First-principles data

formula, space group, case, theory, result
Sc4Pd2NiZn, R-3m, -, optPBE-vdW, electronic density of states near the Fermi level (within about 0.2 eV) 0.785 states/eV per atom
Nb2W, I4/mmm, -, DFT (PBEsol), atomic volume 16.8 Å3/atom
Mg2Rh6C(111) surface, Fm-3m, 4.5 Å film, hybrid DFT (HSE06), electronic density of states near the Fermi level (within about 0.2 eV) 0.686 states/eV per atom
Sc2InN3(010) surface, Pmmn, 6.8 Å film, hybrid DFT (HSE06), theoretical minimum direct energy gap 2.571 eV
Y3RuGa3Ge2, P-62m, -, DFT (LDA), electronic density of states near the Fermi level (within about 0.2 eV) 0.373 states/eV per atom
AlP, P4_2/mnm, -, hybrid DFT (HSE06), atomic volume 21.4 Å3/atom
CaMgCu(100) surface, Pbcm, 5.7 Å film, hybrid DFT (HSE06), work function φ 2.94 eV
AuAg5, P-62m, "Zn substituting for Ag (next to 9 Ag and 3 Au), 1 in 30", DFT (r2SCAN), lattice parameter along the a axis 5.003 Å; unit-cell parameter c 4.779 Å; mean dopant–neighbour distance over the 12 closest atoms 2.876 Å; relative change in volume per atom -0.392 %